Q: What does PBEsol give for V_{Sr}^{×} (next to 12 Al, 3 Ca and 1 Sr) in monoclinic ordered Sr0.75Ca0.25Al2 [Cm] (36-atom host supercell)?
A: The density of states N(E) averaged over approximately E_F ± 0.4 eV is 0.506 states/eV per atom.

Q: What does HISS give for a neutral Ti vacancy (6-fold site) in BaTi2AlO6 [Cm] (30-atom cell)?
A: The cell spin magnetic moment is 1 μB.

Task: estimate the rVV10 result for Sr_{Na} in trigonal Na2H6PtO6 [P-3] (doped with 25% strontium).
Answer: cell spin magnetic moment 1 μB and maximum local spin moment 0.561 μB

Task: estimate the r2SCAN+D4 result for the (101) surface of Ag4Al3 [I4/mmm] (8.5 Å film).
Answer: vacuum work function 4.14 eV